At the r2SCAN molecular dynamics level, one impact of a neutral 25 eV Ar atom on Si(100)-(2×1):F with one F per dimer Si atom (incident along the normal, aimed at a point 0.1 Å from the highest atom, which is F, on a line that passes 0.11 Å from F 1.5 Å above the top and 0.60 Å from Si at the top, slab at 0 K) (remark: one trajectory, not a mean) shows a final kinetic energy Ek of the atoms left behind after a 510 fs simulation of 6.26 eV, a potential energy change at the end of the simulation (510 fs) of 8.74 eV and a cumulative energy removed by heat-bath damping at the end of the run (t = 510 fs) of 8.81 eV.
At the r2SCAN molecular dynamics level, one impact of a neutral 25 eV Ar atom on pristine copper (111) surface (incident along the normal, on a line that passes 1.39 Å from Cu at the top and 1.43 Å from Cu at the top, slab at 0 K) (remark: one trajectory, not a mean) shows a final kinetic energy Ek of the atoms left behind after a 271 fs simulation of 3.86 eV, a potential energy change at the end of the simulation (271 fs) of 10.95 eV and a cumulative energy removed by heat-bath damping at the end of the run (t = 271 fs) of 8.66 eV.
At the r2SCAN molecular dynamics level, one impact of a neutral 4 eV Xe atom on pristine platinum (111) surface (θi = 45° from the normal, impact parameters b1 = 1.72 Å and b2 = 1.99 Å (both top-layer Pt), Ts = 0 K) (remark: one trajectory, not a mean) shows a final kinetic energy Ek of the atoms left behind after a 491 fs simulation of 0.41 eV, a potential energy change at the end of the simulation (491 fs) of 0.55 eV and a cumulative energy removed by heat-bath damping at the end of the run (t = 491 fs) of 0.33 eV.
At the r2SCAN molecular dynamics level, one impact of a neutral 5 eV Ar atom on graphite (0001) (θi = 45° from the normal, impact parameters b1 = 1.42 Å and b2 = 0.43 Å (both top-layer C), Ts = 0 K) (remark: the total energy wasn't well conserved; one trajectory, not a mean) shows a final kinetic energy Ek of the atoms left behind after a 231 fs simulation of 1.45 eV, a potential energy change at the end of the simulation (231 fs) of 0.45 eV and a cumulative energy removed by heat-bath damping at the end of the run (t = 231 fs) of 0.53 eV.